First-principles data

[r2SCAN+rVV10] F8 H2 Pb1 Pd1 (C2/m): average Pb Bader charge = 1.67 e, average Pd Bader charge = 1.89 e, average H Bader charge = 0.75 e, average F Bader charge = -0.63 e
[r2SCAN+rVV10] KTlAg2I4 (I222): average K Bader charge = 0.84 e, average Tl Bader charge = 0.62 e, average Ag Bader charge = 0.29 e, average I Bader charge = -0.51 e
[r2SCAN+rVV10] Ag1 B1 Se2 (P-1): average Ag Bader charge = 0.35 e, average B Bader charge = 0.93 e, average Se Bader charge = -0.64 e
[DFT (r2SCAN)] FeNi7Rh2 (P-1): average Fe Bader charge = 0.57 e, average Ni Bader charge = 0.02 e, average Rh Bader charge = -0.36 e
[DFT (r2SCAN)] Sc6SbS4 (Cmcm): average Sc Bader charge = 1.45 e, average Sb Bader charge = -1.97 e, average S Bader charge = -1.69 e
[DFT (r2SCAN)] calcium zinc germanide (CaZnGe) (P6_3/mmc): average Ca Bader charge = 1.42 e, average Zn Bader charge = -0.12 e, average Ge Bader charge = -1.30 e
[DFT (r2SCAN)] BaTa2O6 (Pmma): average Ba Bader charge = 1.69 e, average Ta Bader charge = 3.05 e, average O Bader charge = -1.30 e
[DFT (r2SCAN)] rubidium copper oxide (Rb3Cu5O4) (P2_1/c): average Rb Bader charge = 0.82 e, average Cu Bader charge = 0.45 e, average O Bader charge = -1.18 e
[r2SCAN+rVV10] potassium zinc chloride (K2ZnCl4) (Pnma): average K Bader charge = 0.88 e, average Zn Bader charge = 1.15 e, average Cl Bader charge = -0.73 e
[DFT (r2SCAN)] TaV2Co5 intermetallic (I4/mmm): average Ta Bader charge = 1.10 e, average V Bader charge = 0.96 e, average Co Bader charge = -0.61 e
[DFT (r2SCAN)] zirconium iron silicide (Zr2FeSi) (Amm2): average Zr Bader charge = 1.36 e, average Fe Bader charge = -1.14 e, average Si Bader charge = -1.59 e
[DFT (r2SCAN)] silver zinc tungsten oxide (AgZn2WO6) (P1): average Ag Bader charge = 1.03 e, average Zn Bader charge = 1.37 e, average W Bader charge = 3.13 e, average O Bader charge = -1.15 e
[DFT (r2SCAN)] Y2ZnIn (Fm-3m): average Y Bader charge = 1.45 e, average Zn Bader charge = -1.16 e, average In Bader charge = -1.74 e
[DFT (r2SCAN)] La2NiPd3Al2 (P3m1): average La Bader charge = 1.51 e, average Ni Bader charge = -1.12 e, average Pd Bader charge = -1.52 e, average Al Bader charge = 1.34 e
[DFT (r2SCAN)] Ca3Hf2ZrAs6 (C2/m): average Ca Bader charge = 1.41 e, average Hf Bader charge = 1.89 e, average Zr Bader charge = 1.85 e, average As Bader charge = -1.65 e
[DFT (r2SCAN)] Ti2VAl intermetallic (Fm-3m): average Ti Bader charge = 0.80 e, average V Bader charge = -0.42 e, average Al Bader charge = -1.18 e
[DFT (r2SCAN)] Br1 F1 O1 Pb2 (Cmme): average Pb Bader charge = 1.38 e, average O Bader charge = -1.24 e, average Br Bader charge = -0.72 e, average F Bader charge = -0.81 e
[DFT (r2SCAN)] YSc2ZrSb2 (I4mm): average Y Bader charge = 1.52 e, average Sc Bader charge = 0.99 e, average Zr Bader charge = 0.81 e, average Sb Bader charge = -2.15 e
[DFT (r2SCAN)] La4Co2Cu intermetallic (Cmcm): average La Bader charge = 1.00 e, average Co Bader charge = -1.38 e, average Cu Bader charge = -1.24 e
[DFT (r2SCAN)] full-Heusler Fe2TiGe (Fm-3m): average Fe Bader charge = -0.47 e, average Ti Bader charge = 1.32 e, average Ge Bader charge = -0.37 e
[DFT (r2SCAN)] rubidium lead indium oxide (Rb2PbIn2O6) (C2/m): average Rb Bader charge = 0.86 e, average Pb Bader charge = 2.03 e, average In Bader charge = 1.90 e, average O Bader charge = -1.26 e
[DFT (r2SCAN)] HoAl3 intermetallic (R-3m): average Ho Bader charge = 1.21 e, average Al Bader charge = -0.40 e
[DFT (r2SCAN)] Y2Ni3RuGa4 intermetallic (P-4m2): average Y Bader charge = 1.77 e, average Ni Bader charge = -0.71 e, average Ru Bader charge = -0.92 e, average Ga Bader charge = -0.12 e
[DFT (r2SCAN)] Sr2Au8Bi intermetallic (C2/m): average Sr Bader charge = 1.45 e, average Au Bader charge = -0.44 e, average Bi Bader charge = 0.63 e
[DFT (r2SCAN)] Sr4InGa2 (R-3m): average Sr Bader charge = 1.23 e, average In Bader charge = -1.11 e, average Ga Bader charge = -1.90 e
[DFT (r2SCAN)] LaPdAuSn2 intermetallic (I-4m2): average La Bader charge = 1.59 e, average Pd Bader charge = -0.73 e, average Au Bader charge = -0.94 e, average Sn Bader charge = 0.04 e
[DFT (r2SCAN)] Ni3Pt intermetallic (Pmmn): average Ni Bader charge = 0.22 e, average Pt Bader charge = -0.67 e
[DFT (r2SCAN)] Cd1 Cu2 S2 Si1 Te2 (C2): average Cu Bader charge = 0.40 e, average Cd Bader charge = 0.77 e, average Si Bader charge = 1.70 e, average Te Bader charge = -0.49 e, average S Bader charge = -1.14 e
[DFT (r2SCAN)] B1 Si2 Ti6 (P-62m): average Ti Bader charge = 1.05 e, average Si Bader charge = -2.04 e, average B Bader charge = -2.24 e
[r2SCAN+U] manganese gold fluoride (MnAuF6) (C2/c): average Mn Bader charge = 2.24 e, average Au Bader charge = 1.36 e, average F Bader charge = -0.60 e
[DFT (r2SCAN)] vanadinite (Pb5V3O12Cl): average Pb Bader charge = 1.50 e, average V Bader charge = 2.22 e, average O Bader charge = -1.12 e, average Cl Bader charge = -0.74 e
[DFT (r2SCAN)] HfPt2Au intermetallic (P4/mmm): average Hf Bader charge = 1.99 e, average Pt Bader charge = -0.85 e, average Au Bader charge = -0.29 e